Simulation summary

Sc3ZnGa3Ge2 (P-62m) | HSE06 hybrid DFT | electronic DOS in a window of about ±0.2 eV centered on the Fermi energy 0.305 states/eV per atom
Ir4CuAl3 (P4/mmm) | DFT (PBEsol) | minimum optical phonon frequency ω_min at the Γ point (imaginary modes negative) 76.60 cm-1 | basal-plane ρe-ph at room temperature 6.859 uOhm cm | c-axis resistivity due to electron-phonon scattering at room temperature 13.93 uOhm cm | electron-phonon coupling constant λ 0.256 | electronic mean free path at room temperature 26.00 nm